Calculated properties

r2SCAN+rVV10 predicts that the etch step (*O)2(*SiH)SiH + F2(g) → (*O)(*SiH)SiHF + *OF (F2 breaking the Si-O back bond; O inserted in two of its back bonds) on Si(100)(2×1) with two H atoms per dimer (one on each Si) (supercell cross-section 1.18 nm²) has a final-state length of the newly formed Si–F bond of 1.59 Å and a final-state length of the newly formed O–F bond of 1.50 Å.

r2SCAN+rVV10 predicts that the etch step (*N)2(*NH)Si(SH) + HF(g) → (*N)2(*NH)SiF + H2S(g) (HF replacing SH) on β-Si3N4(0001) surface with 6.0 NH2 groups and 6.0 NH groups per nm² (supercell cross-section 1.50 nm²) has a final-state length of the newly formed Si–F bond of 1.61 Å.

r2SCAN+rVV10 gives the etch step (*O)3Si(CH3) + HF(g) + HF(g) → (*O)3SiF + CH4(g) + HF(g) (HF replacing CH3, with a second HF as the proton's relay) on a-SiO2 (4.1 Si-CH3/nm²) (Si center with bond distances of 1.61, 1.64 and 1.66 Å to O and 1.84 Å to C before reaction, 1.84 Å bond cleaved, 1.45 nm² simulation cell) (remark: may include the release of crowding strain; one patch of a glass that a learned potential made; one site of one small amorphous model) a final-state length of the newly formed Si–F bond of 1.58 Å.